{"formula": "ordered InSb₀.₂₅P₀.₇₅", "sg": "#215", "xc": "PBE", "crystallographic density Dx [g/cm^3]": 4.857, "mean distance to the closest neighbouring atom [angstrom]": 2.636, "unit-cell parameter a [angstrom]": 6.131, "average bond length from Sb to its 4 closest atoms [angstrom]": 2.782, "average bond length from P to its 4 closest atoms [angstrom]": 2.615}
{"formula": "NbMoN2", "sg": "P-6m2", "case": "(11-20) surface, 5.9 Å film", "xc": "PBEsol", "mean distance to the closest neighbouring atom [angstrom]": 2.064, "slab thickness between the outermost nuclei [angstrom]": 4.343, "min. internuclear distance [angstrom]": 2.017}
{"formula": "Al₅Ni₂", "sg": "#166", "case": "(11-20) surface plane, 7.1 Å slab", "xc": "r2SCAN", "remark": "doubtful: it includes the strain energy of another functional's geometry", "γ_surf [J/m^2]": 1.5}
{"formula": "HfTaNbC3", "sg": "P-3m1", "xc": "PBE", "unit-cell parameter a [angstrom]": 3.207, "unit-cell edge length c [angstrom]": 15.69}
{"formula": "Sn2SbS2I3", "sg": "Cmc21", "case": "sheet, 1 layer", "xc": "rev-vdW-DF2", "mean distance to the closest neighbouring atom [angstrom]": 2.759, "vertical distance between the top and bottom atoms [angstrom]": 8.133, "unit-cell parameter a [angstrom]": 4.218, "unit-cell edge length b [angstrom]": 16.02}
{"formula": "NbVC₂", "sg": "#187", "xc": "PBEsol", "unit-cell parameter a [angstrom]": 3.027, "unit-cell edge length c [angstrom]": 4.971, "crystallographic density Dx [g/cm^3]": 7.066, "mean distance to the closest neighbouring atom [angstrom]": 2.114, "min. internuclear distance [angstrom]": 2.082}
{"formula": "B2 RuSi", "case": "(110) surface plane, 12.5 Å slab", "xc": "SCAN", "electronic density of states near the Fermi level (within about 0.2 eV) [states/eV per atom]": 0.282}
{"formula": "Na₂SeO₄", "sg": "#70", "case": "(010) surface plane, 7.8 Å slab", "xc": "PBE", "ionization potential (IP) [eV]": 6.9}
{"formula": "ordered In₀.₇₅Ga₀.₂₅Se", "sg": "#6", "case": "nanosheet, 1L", "xc": "PBE+D3(BJ)", "remark": "doubtful", "CBM depth below vacuum [eV]": 4.3}
{"formula": "Li6AsPO8", "sg": "Pm", "xc": "PBEsol", "atomic volume [Å^3/atom]": 10}
{"formula": "FeSe", "sg": "#129", "case": "nanosheet, 2-layer", "xc": "LDA", "remark": "doubtful", "electronic density of states near the Fermi level (within about 0.2 eV) [states/eV per atom]": 0.740}
{"formula": "L11 CuNi", "case": "(10-10) surface plane, 3.6 Å slab", "xc": "MEAM (force field)", "γ_surf [J/m^2]": 1.5}
{"formula": "ordered Sn₀.₂₅Ge₀.₇₅", "sg": "#156", "case": "(11-20) surface plane, H-terminated 8.3 Å slab", "xc": "PBEsol", "CBM depth below vacuum [eV]": 3.5}
{"formula": "ordered W₀.₆Mo₀.₄", "sg": "#69", "case": "(010) surface plane, 6.7 Å slab", "xc": "PBEsol", "γ_surf [J/m^2]": 3.5}
{"formula": "W2S3Se", "sg": "Pmn21", "xc": "r²SCAN+rVV10", "calculated minimum vertical band gap [eV]": 1.472}
{"formula": "CoFe₂", "sg": "#69", "xc": "PBE", "electronic density of states near the Fermi level (within about 0.2 eV) [states/eV per atom]": 0.600, "mean magnitude of the group velocity on the Fermi surface [10⁵ m/s]": 4.249, "spin polarization near the Fermi level [%]": -31.03, "maximum atom-resolved spin moment [μ_B]": 2.544}
{"formula": "ordered Ga₀.₅Al₀.₅As", "sg": "#31", "case": "(100) surface plane, 6.1 Å slab", "xc": "LDA", "ionization potential (IP) [eV]": 5.4}
{"formula": "NiBe₃", "sg": "#139", "case": "(100) surface plane, 7.8 Å slab", "xc": "PBEsol", "WF [eV]": 4.7}
{"formula": "InAl2GaO6", "sg": "R3", "xc": "PBE", "formation enthalpy [eV per atom]": -2.3}
{"formula": "ordered Hf₀.₅Ti₀.₅Si", "sg": "#11", "case": "(110) surface plane, 6.0 Å slab", "xc": "PET-MAD-S 1.6 (machine-learned potential)", "γ_surf [J/m^2]": 2.3}
{"formula": "ordered Sn₀.₅Ge₀.₅Se₀.₅Te₀.₅", "sg": "#160", "case": "P incorporated on the Te sublattice, on 1 of 7 sublattice sites", "xc": "r2SCAN", "remark": "doubtful: it includes the strain energy of another functional's geometry", "substitutional energy [eV]": 0.9}
{"formula": "ordered W₀.₇₅Mo₀.₂₅Ge₀.₇₅Si₁.₂₅", "sg": "#8", "xc": "PET-MAD-S 1.6 (machine-learned potential)", "formation enthalpy [eV per atom]": -0.2}
{"formula": "MgZnTe2", "sg": "R3m", "case": "(11-20) surface, 8.8 Å film", "xc": "PBEsol", "γ_surf [J/m^2]": 0.3}
{"formula": "4H-C", "case": "(0001) surface plane, H-terminated 12.4 Å slab", "xc": "r2SCAN", "calculated minimum vertical band gap [eV]": 2.966, "observed": "bulk C (diamond, Fd-3m): smallest direct gap = 7.3 eV"}
{"formula": "Sn₄Cu₃Au", "sg": "#10", "case": "neutral Sn-on-Cu antisite defect (site 1 of 3), pure-element reservoirs, 32-atom supercell", "xc": "r2SCAN", "E_form [eV]": 1.1}
{"formula": "FeRuS₄", "sg": "#10", "case": "neutral Ru-site vacancy, +1.5% biaxial epitaxial strain on (010) (ordered-phase indexing), 24-atom simulation cell, elemental phases as reference", "xc": "PBEsol", "E_form [eV]": 2.8}
{"formula": "BN", "sg": "#187", "case": "nanosheet, 1L", "xc": "SCAN", "ionization potential (IP) [eV]": 6.1}
{"formula": "ordered In₀.₆Al₀.₄P₀.₄As₀.₆", "sg": "#8", "case": "Cd incorporated on the In sublattice (next to 1 As and 3 P), on 1 of 9 sublattice sites", "xc": "PBE", "substitutional energy [eV]": 0.7}
{"formula": "Ir₅NiPd₂Si₈", "sg": "#8", "xc": "PBEsol", "crystallographic density Dx [g/cm^3]": 10.84, "mean distance to the closest neighbouring atom [angstrom]": 2.367, "unit-cell parameter a [angstrom]": 10.81, "unit-cell edge length b [angstrom]": 6.786, "unit-cell edge length c [angstrom]": 8.117, "angle β between the conventional lattice vectors a and c [deg]": 131.5}
{"formula": "ZrTiSe3Te", "sg": "Pm", "case": "sheet, 2 layers", "xc": "PBE+D3(BJ)", "mean distance to the closest neighbouring atom [angstrom]": 2.622, "vertical distance between the top and bottom atoms [angstrom]": 9.724, "average interlayer spacing [angstrom]": 6.208}
{"formula": "VPBr", "sg": "P63mc", "xc": "r²SCAN+rVV10", "electronic density of states near the Fermi level (within about 0.2 eV) [states/eV per atom]": 0.533, "spin polarization near the Fermi level [%]": -48.89, "maximum atom-resolved spin moment [μ_B]": 0.592}
{"formula": "La₂O₃", "sg": "#12", "case": "Cl incorporated on the O sublattice (12-fold site), -4.5% (11-20) epitaxial strain, dopant fraction 1/15", "xc": "PBEsol+D3", "remark": "doubtful: it includes the strain energy of another functional's geometry", "substitutional energy [eV]": 3.7}